Q: What does HSE06 give for interstitial chromium adjacent to a substitutional carbon atom in diamond cubic elemental silicon [Fd-3m] (charge 0, spin 2, about Cs symmetry, nucleus: Si with 4 Si at 2.36 Å, 3.3 Å from the atom with the most spin) (remark: the isotropic part lacks core polarization)?
A: The isotropic ²⁹Si hyperfine coupling a is -8.49 MHz and the axial ²⁹Si hyperfine coupling b (A∥ = a + 2b) is 0.35 MHz.

Task: estimate the r2SCAN on HSE06 geometries result for a missing silicon atom in 4H-carborundum [P6₃mc] (4H polytype, charge -1, spin 3/2, on the hexagonal site of Si, about C3v symmetry, nucleus: Si with 4 C at 1.83 to 1.91 Å, 1.83 Å from the atom with the most spin, mean of 9 alike) (remark: the isotropic part lacks core polarization).
Answer: isotropic ²⁹Si hyperfine coupling a 8.72 MHz and axial ²⁹Si hyperfine coupling b (A∥ = a + 2b) -0.20 MHz